RhNiCu (P3m1) (on the lattice of CoNiCu) was studied in DFT-PBE, where its magnetization M equals 0.3 μ_B/atom.
B2 NiMn (Pm-3m) was studied in rSCAN, where its magnetization M equals 2.3 μ_B/atom.
FeSbS4 (Cm) was studied in DFT (LDA), where its magnetization M equals 0.0 μ_B/atom.
Ba3V3C2O12 (P-62m) was studied in PBE+U, where its magnetization M equals 0.2 μ_B/atom.